Q: What does HSE06 on r2SCAN geometries give for an O atom (bonded to 1 In, 1 Ga and 2 Zn; 3.28 Å from the defect) at interstitial H (charge -1; as H on metal; nearest metals Ga at 1.6 Å, Zn at 2.1 Å, Ga at 2.7 Å, Ga at 3.1 Å and Ga at 3.2 Å) in a-InGaZnO (In:Ga:Zn = 1:2:1) (remark: such values missed their lab check; a learned potential made the glass; usually not the lowest form at this charge; includes a lasting rearrangement of the glass; the sign means little, as η is near 1)?
A: The ¹⁷O quadrupole coupling C_Q (eQV_zz/h) is -3.86 MHz.

Q: What does PBEsol on HSE06 geometries give for C on N's site next to a vacancy of O in Si2N2O (space group Cmc21) (charge 0, spin 1/2, about C1 symmetry, nucleus: Si with 1 O at 1.63 Å, 2 N at 1.72 to 1.73 Å and 1 C at 1.81 Å, 1.81 Å from the atom with the most spin) (remark: the isotropic part lacks core polarization)?
A: The ²⁹Si a_iso is 28.8 MHz and the ²⁹Si anisotropic hyperfine parameter b (with A∥ = a + 2b) is -1.11 MHz.